DFT results

interstitial Al in borosilicate glass at 4 B : 15 Si, net charge 0, mean of per-cell minimum-energy sites / r²SCAN (remark: this method missed its lab check; the glass is a bond-switching model) / nearest-neighbor distance of Al: 1.70 Å
SiC [F-43m], Al on Si's site at the C core of the Lomer edge dislocation, Burgers vector 1/2⟨110⟩, line along ⟨110⟩, glide plane (001), core structure: 5/7 ring, one defect per 12.3 Å of line / r²SCAN (remark: the crystal between the cell's cores is strongly sheared) / distance between Al and its closest neighboring atom at the core, charge -1: 2.03 Å / Löwdin atomic charge of Al at the dislocation core (defect charge state -1): 0.79 e / distance of the lowest-energy site from the dislocation core centre, charge state -1: 3.1 Å / Voronoi excess volume, before segregation, of its most favourable core site at charge -1: 19.8 %
interstitial Al atom in phosphosilicate glass with P/Si ratio 1/8, net charge 0, mean of per-cell minimum-energy sites / r²SCAN (remark: this method missed its lab check; the glass is a bond-switching model; charge or spin leaves the guest in some cells) / nearest-neighbor distance of Al: 1.70 Å
interstitial Al impurity in hydrogenated silicon carbonitride dielectric (amorphous SiCN:H, [H] = 21 at.%), net charge +1, mean of per-cell minimum-energy sites / r²SCAN (remark: this method missed its lab check; the glass is a bond-switching model; the guest binds to a flaw of the glass in some cells) / nearest-neighbor distance of Al: 1.66 Å